First-principles data

Compound, Symmetry, Theory, Result
Cr3Ga4Te12Zn2, C2/m, r2SCAN+rVV10, exfoliation energy per unit area 16.2 meV Å⁻²
ordered CrBr1.5Cl1.5, R3, r2SCAN+U+rVV10, exfoliation energy per unit area 13.2 meV Å⁻²
K4Zr3Se6, R-3m, r2SCAN+rVV10, exfoliation energy per unit area 35.2 meV Å⁻²; exfoliation energy excluding the vdW contribution 29.6 meV Å⁻²
Cr9Si2O15(CH3)2(BO3), P-1, r2SCAN+U+rVV10, exfoliation energy per unit area 5.0 meV Å⁻²
uranyl sulfate, C2/m, r2SCAN+rVV10, exfoliation energy per unit area 11.9 meV Å⁻²
AlPdTe2, R-3m, r2SCAN+rVV10, exfoliation energy per unit area 18.0 meV Å⁻²
Ra5Hg3Sb, Cmmm, r2SCAN+D4, exfoliation energy per unit area 33.4 meV Å⁻²; exfoliation energy excluding the vdW contribution 28.0 meV Å⁻²
Ti3P2SI, P3m1, r2SCAN+D4, exfoliation energy per unit area 27.6 meV Å⁻²; exfoliation energy excluding the vdW contribution 14.6 meV Å⁻²